{"compound": "Nb3VSe10", "space_group": "Pm", "system": "(001) in-plane biaxial strain of +2%, no out-of-plane cell relaxation", "method": "LDA", "near-Fermi-level density of states (DOS, window half-width ≈ 0.4 eV) [states/eV per atom]": 0.278}
{"compound": "La3Ag2NiGa2Sn", "space_group": "Amm2", "method": "r2SCAN+rVV10", "near-Fermi-level density of states (DOS, window half-width ≈ 0.4 eV) [states/eV per atom]": 0.601}
{"compound": "MoCoGe", "space_group": "Pnma", "method": "r2SCAN", "near-Fermi-level density of states (DOS, window half-width ≈ 0.4 eV) [states/eV per atom]": 0.836}
{"compound": "UAuSb2", "space_group": "P4/nmm", "method": "rVV10", "near-Fermi-level density of states (DOS, window half-width ≈ 0.4 eV) [states/eV per atom]": 1.341, "largest on-site spin moment [Bohr magnetons]": 2.252}
{"compound": "InAu2Bi", "space_group": "P-1", "method": "PBEsol", "near-Fermi-level density of states (DOS, window half-width ≈ 0.4 eV) [states/eV per atom]": 0.340, "ΔE relative to the Pmmn configuration [meV per atom]": -1.292}
{"compound": "CuSn4", "space_group": "P3121", "method": "r2SCAN+rVV10", "near-Fermi-level density of states (DOS, window half-width ≈ 0.4 eV) [states/eV per atom]": 0.438}
{"compound": "Ni2GaS3", "space_group": "Cc", "method": "PBEsol", "near-Fermi-level density of states (DOS, window half-width ≈ 0.4 eV) [states/eV per atom]": 0.757}
{"compound": "Ti3VSe3Te5", "space_group": "P3m1", "method": "BEEF-vdW", "near-Fermi-level density of states (DOS, window half-width ≈ 0.4 eV) [states/eV per atom]": 0.596, "spin polarization near the Fermi level [%]": 4.06, "largest on-site spin moment [Bohr magnetons]": 1.077}
{"compound": "Mo5CrN6", "space_group": "C2/m", "method": "PBEsol+SOC", "near-Fermi-level density of states (DOS, window half-width ≈ 0.4 eV) [states/eV per atom]": 0.574, "largest on-site spin moment [Bohr magnetons]": 2.614, "maximum on-site orbital magnetic moment (absolute value) [Bohr magnetons]": 0.029}
{"compound": "Nb2Mo5W5", "space_group": "P2/c", "system": "-0.5% biaxial strain in the (001) plane", "method": "HSE06", "near-Fermi-level density of states (DOS, window half-width ≈ 0.4 eV) [states/eV per atom]": 0.367, "strain energy per atom [meV per atom]": 1.529, "average in-plane stress (tensile positive) [GPa]": -2.999}
{"compound": "FeCo10Ni", "space_group": "Pmm2", "system": "at 20 gigapascals", "method": "OFR2", "near-Fermi-level density of states (DOS, window half-width ≈ 0.4 eV) [states/eV per atom]": 0.916, "spin polarization near the Fermi level [%]": -42.87, "largest on-site spin moment [Bohr magnetons]": 2.365}
{"compound": "W3GaC2", "space_group": "P63/mmc", "method": "LDA", "near-Fermi-level density of states (DOS, window half-width ≈ 0.4 eV) [states/eV per atom]": 0.603}
{"compound": "Ge7SiC8", "space_group": "R3m", "system": "at 1.5 gigapascals", "method": "r2SCAN+rVV10", "near-Fermi-level density of states (DOS, window half-width ≈ 0.4 eV) [states/eV per atom]": 0.141}
{"compound": "In3Al2GaN5As", "space_group": "Cm", "system": "-1.5% [010] uniaxial strain, lateral dimensions fixed", "method": "MVS", "near-Fermi-level density of states (DOS, window half-width ≈ 0.4 eV) [states/eV per atom]": 0.072}
{"compound": "Ag6AsPTe8", "space_group": "Pm", "method": "PBEsol", "near-Fermi-level density of states (DOS, window half-width ≈ 0.4 eV) [states/eV per atom]": 0.304}
{"compound": "TaSn4S10", "space_group": "P-3m1", "method": "rMS-RPBEl", "near-Fermi-level density of states (DOS, window half-width ≈ 0.4 eV) [states/eV per atom]": 0.144}